crystal & space group & system & method & result \\
\hline
MgBiS2Br & - & (100) thin film, thickness: approx. 13 Å, indexing: ordered cell, substitution: La for outermost Bi & r2SCAN & E_vac − E_CBM 1.88 eV \\
cubic PtCuAl & F-43m, cubic & (110) surface plane, 8.2-Å-thick slab & r2SCAN+SOC & γ_surf 1.35 J/m^2 \\
trigonal MgAcReO6 & P312, trigonal & (11-20) surface plane, 5.2-Å-thick slab & revTPSS & valence band maximum below the vacuum level 6.17 eV \\
rhombohedral K3YCl6 & R-3, rhombohedral & - & PBEsol & G_H 6.34 GPa; aggregate Young's modulus Y (VRH) 16.85 GPa; second-order elastic constant C11 28.21 GPa; second-order elastic constant C12 15.14 GPa; second-order elastic constant C13 11.08 GPa; second-order elastic constant C33 19.74 GPa \\